Calculated properties

HfMo2TiO8 (Pmmm) / MS2 (remark: doubtful: it includes the strain energy of another functional's geometry) / energy of formation -2.62 eV per atom
hexagonal LuAl3 intermetallic (P6_3/mmc) / DFT-PBEsol / energy of formation -0.40 eV per atom
AlInO3 (R3c) / SevenNet-l3i5+D3(BJ) (machine-learned potential) / energy of formation -2.33 eV per atom
Ge3PbSe6Sn2, 2D form / DFT-PBEsol / energy of formation -0.24 eV per atom
trigonal TiV2Fe3 intermetallic (P-3m1) / DFT-PBEsol / energy of formation -0.26 eV per atom
rhombohedral indium gallium aluminum arsenide In2GaAl2As5 (R3m) / AM05 (remark: doubtful: it includes the strain energy of another functional's geometry) / energy of formation -0.31 eV per atom
Heusler GeLiPd2 (Fm-3m) / r²SCAN+rVV10 (remark: doubtful: it includes the strain energy of another functional's geometry) / energy of formation -0.59 eV per atom
orthorhombic ordered Ta0.5Nb0.5N (Imm2) / DFT-PBEsol / energy of formation -1.35 eV per atom